Calculated properties

We ran HSE on the Zn_Ga-Al_Ga associate in wurtzite GaN (space group P63mc) (charge 0, spin 1/2, about C1 symmetry, nucleus: Ga with 4 N at 1.93 to 1.96 Å, 1.95 Å from the atom with the most spin, the 3rd highest in isotropic coupling's size of 3 such) (remark: the isotropic part lacks core polarization) and found that its ⁶⁹Ga isotropic hyperfine coupling is -89.0 MHz and its b(⁶⁹Ga) (axial hf term, A∥ = a + 2b) is 1.49 MHz.